First-principles data

Within the Bethe-Salpeter equation (on r2SCAN's bands), Cs2CaGeCl6 (Fm-3m) is found to have a binding energy of the lowest singlet exciton by the Bethe-Salpeter equation of 0.765 eV, a height of the first bright exciton above the lowest singlet of 0.000 meV, a total oscillator strength of the first bright exciton of 5.69 per nm³ and a height of the lowest singlet exciton above the lowest triplet of 1072.2 meV. Within r2SCAN+rVV10, CsYSe4 (P4/nbm) is found to have a formation energy of -1.4 eV per atom. LaPrCu2 (Fm-3m) was studied in a learned potential, harmonic, on a structure that the potential relaxed and DFT didn't, where its lowest optical phonon at Γ (negative if imaginary) by a learned potential equals 75 cm⁻¹, its highest phonon at Γ without the LO shift by a learned potential equals 124 cm⁻¹, its lowest phonon among the waves that double the cell (negative if imaginary) by a learned potential equals -19 cm⁻¹, its most imaginary phonon (negative, or 0 if there is none) by a learned potential equals -19 cm⁻¹ and its top of the phonon spectrum by a learned potential equals 124 cm⁻¹. InGa2Se3 (C2/m) was studied in r2SCAN+rVV10, where its formation energy equals -0.7 eV per atom. Within r2SCAN, Rb4WO5 (Cm) (remark: without LO-TO splitting) is found to have a highest zone-center phonon frequency of 854 cm⁻¹. SrMg5Sb2As2 (P-3m1) was studied in r2SCAN, without spin-orbit coupling, averaged at 300 K, where its mean hole mass equals 1.12 mₑ. CaLuSe2 (I41/amd) was studied in r2SCAN, where its net magnetic moment equals 0.0 μB per atom. Within HSE06, K2O2 (Cmce) is found to have a net magnetic moment of 0.0 μB per atom.